Computed values

clean (0001) facet of Ru, reaction Ru(C6H6)(chd) → C12H13Ru* + H* (by C-H scission; Ru(C6H6)(chd) = (benzene)(1,3-cyclohexadiene)ruthenium) at a full inhibitor layer of bis(dimethylamino)dimethylsilane (bound by SiMe2(NMe2)2 → SiC6H17N2* + ½ H2; 1.9 per nm²), lateral cell area 1.57 nm², under 10 Pa of gas; transition-state theory on rev-vdW-DF2//r2SCAN+rVV10 (remark: not checked against measurements; an unconfirmed saddle; assumes that the H is carried off; the inhibitors move aside, over an unknown barrier; with estimated vibrations); log₁₀ of the net reaction rate per surface site (s⁻¹) at 150 °C, side reactions ignored -3.9; log₁₀ of the net reaction rate per surface site (s⁻¹) at 250 °C, side reactions ignored -3.4; log₁₀ of the net reaction rate per surface site (s⁻¹) at 350 °C, side reactions ignored -3.0
bare MgO(100), reaction Mg* + 2 Htfac(g) → Mg vacancy holding 2 H + Mg(tfac)2(g) (tfac = trifluoroacetylacetonate) at a top Mg atom (originally bonded to 5 O), 1.41 nm² cell; HSE06-D3(BJ)//r2SCAN+rVV10 (remark: r2SCAN+rVV10 missed its lab check on which materials etch); total reaction energy per atom removed 0.07 eV
c-Si, S–N complex (S_Si–N_Si), charge 0, C3v symmetry, atom: the defect's S, with 3 Si as neighbours; r2SCAN meta-GGA; ωE (stiffest axis, all other atoms clamped) 265 cm-1; second-highest vibrational wavenumber from the single-atom partial Hessian (all other atoms frozen) 262 cm-1; single-atom vibrational frequency in the softest direction with all other atoms frozen 208 cm-1
gas-phase dissociative electron attachment e⁻ + InMe2(NMe2) → InMe(NMe2)⁻ + CH3; r2SCAN-D4//ωB97X-D3(BJ) (remark: not checked against measurements); minimum energy thermochemically required for the reaction at 0 K 0.89 eV
second transition state in the aqueous cleavage of the Si-O bond of SiF2-O in the ring SiF2O(SiH2O) (a cluster model of strained SiO2) by acid hydrolysis with H3O⁺, 3 further explicit waters, etchant at 1 mol/L, associative path; at this point: Si-O breaks and 2 H transfers; ωB97M-V/SMD//B3LYP-D4; Si-O WBO (bond to leaving group) 0.45; partial charge on the central Si from IAO population analysis 2.00 e; IAO partial charge of the leaving oxygen atom -0.95 e
free pair of neutral chlorine and chromium atoms, lowest-energy spin-unrestricted solution found; scalar-relativistic r2SCAN; number of excess majority-spin electrons at a distance of 0.2 Å 1; number of excess majority-spin electrons at a distance of 0.25 Å 1; number of excess majority-spin electrons at a distance of 0.3 Å 1; number of excess majority-spin electrons at a distance of 0.35 Å 1; number of excess majority-spin electrons at a distance of 0.4 Å 3; number of excess majority-spin electrons at a distance of 0.45 Å 1
the aqueous reaction H2O + Ge(OH)3(SnH3) → Ge(OH)4 + SnH4, undissociated molecules at 1 mol/L in pure water, no explicit solvent; ωB97M-V/C-PCM//B3LYP-D4 (remark: checked against only a few measurements); ΔG_rxn at 25 °C -9.0 kJ mol⁻¹
one V atom on free-standing pristine monolayer 1T-HfSe2; rev-vdW-DF2 on r2SCAN+rVV10 geometries (remark: the same calculation in r2SCAN+rVV10 missed its lab check; may not be converged); binding energy at the global-minimum site with respect to the free atom, positive if bound 3.59 eV; saddle-point energy for permeation relative to the free atom -1.76 eV
CH3Cl on the Si-terminated (111) surface of C54-phase TiSi2; rev-vdW-DF2; change in zero-point energy upon adsorption 0.02 eV; net adsorbate charge (Bader partitioning of the electron density) -0.02 e; work function change upon adsorption at one adsorbate per 1.36 nm² -0.50 eV; upper end of the adsorbate's harmonic vibrational spectrum 3087 cm-1
Al0.67Sc0.33N (wurtzite), Y content 16.7% of cation sites, (0001) growth plane, -2% biaxial strain, disorder represented by a single quasi-random Al24Sc16Y8N48 supercell; DFT-LDA (remark: not checked against measurements); a 3.324 Å; c-axis lattice constant 5.054 Å
gas-phase ion-pair process e⁻ + Ta(CF3)Cl4 → TaCl4⁺ + CF3⁻ + e⁻; B2GP-PLYP-D3(BJ)//ωB97X-D3(BJ) (remark: not checked against measurements); minimum energy thermochemically required for the reaction at 0 K 7.55 eV
gaseous MnBr(CO)5⁺, doublet, cation of: bromopentacarbonylmanganese; ωB97X-D3(BJ) (remark: a ground state's spin is unsure); θ_max(C–Mn–C) 174 deg
amorphous SiO2 with 4.1 OH per 100 Å² of surface, (2,4-dimethylpentadienyl)(ethylcyclopentadienyl)ruthenium adsorbed, 1.45 nm² of surface per supercell; r2SCAN+rVV10 (remark: one patch of a glass that a learned potential made; the slab has a lower form); Δμ per cell on adsorption (positive for positive end outward) 0.28 e Å; zero-point energy (ZPE) contribution to the adsorption energy 0.05 eV; entropy change on adsorption (harmonic approximation, 250 °C, 1 bar) -197 J/(mol K)
amorphous 1:3:2 indium-gallium-zinc oxide, O atom (bonded to 2 Ga and 1 Zn; 2.43 Å from the defect) at an O vacancy holding one H (charge -1; as H on metal; the missing O was bonded to 2 In, 1 Ga and 1 Zn; nearest metals In at 2.0 Å, In at 2.2 Å, Ga at 2.2 Å, Zn at 2.3 Å and Ga at 3.5 Å); r2SCAN meta-GGA (remark: such values missed their lab check; a learned potential made the glass; metals trap two of the electrons, and in HSE06 such forms are almost never as stable as charge +1); ¹⁷O QCC (C_Q) 5.05 MHz; electric field gradient asymmetry parameter 0.52
amorphous 1:4:1 indium-gallium-zinc oxide, Ga atom (bonded to 5 O; to 4 O without the defect; 3.27 Å from the defect) at an O vacancy (charge +2; the missing O was bonded to 3 Ga; nearest metals Ga at 1.8 Å, Ga at 2.1 Å, Ga at 2.3 Å, In at 2.8 Å and Ga at 3.3 Å); r2SCAN meta-GGA (remark: such values missed their lab check; a learned potential made the glass; includes a lasting rearrangement of the glass); C_Q(⁷¹Ga) -13.2 MHz; electric field gradient asymmetry parameter 0.58
alpha-AlF3 [R-3c], Co at the Al position (Co_Al); r2SCAN meta-GGA; shortest Co–F separation, defect charge -1 1.98 Å; Δr(Co) from the lattice site, q = -1 0.00 Å
gaseous W(CO)4(PF3), name: tetracarbonyl(trifluorophosphine)tungsten; ωB97X-D3(BJ); smallest tungsten–carbon internuclear separation (central atom to ligand) 1.943 Å; largest W–C separation between centre and ligand 2.062 Å; interatomic distance d(W-P) 2.343 Å; θ_min(C–W–C) 89 deg; θ_max(C–W–C) 178 deg; smallest ∠(C–W–P) 86 deg
free pair of neutral oxygen and potassium atoms, lowest-energy electronic solution found, head-on encounter, energy as ECM; scalar-relativistic LDA (remark: not checked against measurements); distance of closest approach r0 at E = 1 eV 1.410 Å; distance of closest approach r0 at E = 3 eV 1.321 Å; distance of closest approach r0 at E = 10 eV 1.142 Å; distance of closest approach r0 at E = 30 eV 0.950 Å; distance of closest approach r0 at E = 100 eV 0.743 Å; distance of closest approach r0 at E = 300 eV 0.556 Å
gas-phase bond fission of SbBr2 yielding SbBr + Br; PBE0-D3(BJ)//ωB97X-D3(BJ) (remark: not checked against measurements); BDE at 0 K 2.72 eV
NaSnS2 [R-3m], relaxed using the r2SCAN functional; HSE06 + Boltzmann transport with a constant mean free path (remark: the same calculation in r2SCAN missed its lab check; the lattice has imaginary phonons at 295 K in one or more functionals; so anisotropic that a polycrystal's value can lie far from the mean); Hall carrier concentration nH at 295 K (from the magnitude of the mean RH) 7.90 ×10²² cm⁻³; Hall mobility at 295 K divided by the mean free path in nm 0.378 cm2/V·s
beta-Si3N4, H–Ti complex (H_i–Ti_Si), charge 0, spin 1/2, about Cs symmetry, nucleus: Si with 4 N at 1.69 to 1.76 Å, 2.96 Å from the atom with the most spin, mean of 2 alike; PBEsol on HSE06 geometries; Voronoi spin population of the atom 0.018 electrons
the aqueous cleavage of the Si-N bond of Si(OH)3-NHSi(CH3)3 (a cluster model of SiCN) by OH⁻, 3 further explicit waters, etchant at 1 mol/L, associative path; ωB97M-V/SMD//B3LYP-D4 (remark: this method missed its lab check); Gibbs energy ΔG of the post-reactive complex relative to the reactants at infinite separation (25 °C) -39.3 kJ mol⁻¹
clean Si(001)-2×1 whose outermost atomic layer is As, reaction InCH3(g) → InCH3* (adsorption of a growth species), slab model with a 2.36 nm² lateral cell; rev-vdW-DF2//r2SCAN+rVV10 (remark: not checked against measurements); adsorption energy E_ads (negative if bound) -1.02 eV
F solute at the fcc Ir Σ5 (001) twist grain boundary, one segregated atom for every 0.74 nm² of boundary; r2SCAN meta-GGA (remark: not checked against measurements); segregation energy to the free surface, referenced to a substitutional solute in bulk Ir, most favourable site on either fracture surface (negative favours segregation) -4.68 eV
gaseous Zr(OMe)4(NMe3); PBE0-D3(BJ); minimum Zr-O distance from the central atom to a ligand 1.930 Å; max. Zr-O bond length (central atom to ligand) 1.971 Å; R(Zr-N), central atom-ligand 2.508 Å; IAO atomic charge at the Zr centre 1.61 e; q(Zr) of the central atom from Bader analysis 2.65 e
Σ25 (430)[001] symmetric tilt grain boundary in fluorite CoSi2; r2SCAN meta-GGA (remark: not checked against measurements; a lower structure may exist; may depend on the cell's size); grain boundary energy 0.959 J/m2; ΔV/A -0.07 Å
gaseous NbCp(CO)4, 10 Pa diluted in 100 Pa N2; unimolecular rate theory on CCSD(T)//PBE0-D3(BJ) (remark: the same calculation in ωB97M-V missed its lab check on main-group rates; the fastest channel needs a change of spin, so may be far slower; a ground state's spin is unsure); log10 of the upper-bound overall first-order rate of one-step unimolecular decomposition in s⁻¹ at 100 °C -5.7; log10 of the upper-bound overall first-order rate of one-step unimolecular decomposition in s⁻¹ at 200 °C -0.1; log10 of the upper-bound overall first-order rate of one-step unimolecular decomposition in s⁻¹ at 300 °C 3.4; log10 of the upper-bound overall first-order rate of one-step unimolecular decomposition in s⁻¹ at 400 °C 5.3; temperature at which the upper bound on the total single-step unimolecular decomposition rate constant reaches 0.01 s⁻¹ 160 °C
gas-phase reaction In(NEtMe)3 → In(NEtMe)2 + NEtMe; r2SCAN-D4//PBE0-D3(BJ) (remark: not checked against measurements); bond dissociation enthalpy at 298 K 184.5 kJ mol⁻¹
CH3N(CH3)CH2C(CH3)(O)O* + O* → CH3N(CH3)CHC(CH3)(O)O* + OH* step on the (111) surface of Cu; RPBE//rev-vdW-DF2 (remark: not checked against measurements); ΔEr (each adsorbed species calculated separately) 0.00 eV
an O vacancy with 2 Al in place of 2 Hf beside it near the interface of amorphous HfO2 on amorphous In2O3, 1.0 Å into the amorphous HfO2 from interface 1; HISS (remark: one site in one model; a metastable level in HSE06; the same calculation in HSE06 missed its lab check); trap energy ET − EV for the +2/+1 transition, with respect to the a-In2O3 valence band 2.01 eV; trap energy ET − EV for the +1/0 transition, with respect to the a-In2O3 valence band 1.52 eV
amorphous 2:1:1 indium-gallium-zinc oxide, In atom (bonded to 6 O; to 5 O without the defect; 3.69 Å from the defect) at interstitial H (charge +1; as a hydroxyl; nearest metals Zn at 2.4 Å, In at 2.6 Å, Zn at 2.6 Å, Ga at 2.7 Å and In at 2.8 Å); r2SCAN meta-GGA (remark: not checked against measurements; a learned potential made the glass; includes a lasting rearrangement of the glass; without the cell's charged background, about 0.2 eV higher per unit of positive charge; with the core hole its sign may differ); initial-state indium 1s core-electron binding energy minus its mean value in the film without defects -0.11 eV; initial-state In 1s core-level shift (CLS) from the same atom's binding energy in the pristine structure -0.16 eV
Pca2_1 ZrO2 (001) slab in vacuum (2 cation layers), [001] polar axis, two-sided H2O adsorption, 2 per side per 27 Å² cell, sides defined by the as-cut polarization; PBEsol on r2SCAN+rVV10 geometries (remark: not checked against measurements; the film left that phase as it relaxed, and what it became depends on the search; sensitive to the arrangement of H); vacuum level difference between the polar faces (positive minus negative) 0.00 eV